{"compound": "a-InGaZnO4 at a low density of 5.24 g/cm³", "system": "O atom (bonded to 1 In and 2 Zn; to 1 In, 2 Ga and 1 Zn without the defect; 2.73 Å from the defect) at an O vacancy (charge 0; the missing O was bonded to 2 In and 2 Zn; nearest metals In at 1.8 Å, In at 2.2 Å, Zn at 2.5 Å and Zn at 2.6 Å)", "method": "HSE06 on r2SCAN geometries", "remark": "such values missed their lab check; a learned potential made the glass", "C_Q(¹⁷O) [MHz]": 4.65}